Computed values

Compound & System & Method & Remark & Quadrupole coupling C_Q of ¹⁷O [MHz] \\
\hline
a-InGaZnO$_4$ at a low density of 5.53 g/cm³ & O atom (bonded to 2 In, 1 Ga and 1 Zn; 2.87 Å from the defect) at interstitial H (charge -1; as H on metal; nearest metals Ga at 1.5 Å, Ga at 2.5 Å, Ga at 2.6 Å, Zn at 3.2 Å and Ga at 3.4 Å) & HSE06 on r²SCAN geometries & such values missed their lab check; a learned potential made the glass; usually not the lowest form at this charge; includes a lasting rearrangement of the glass & -2.25 \\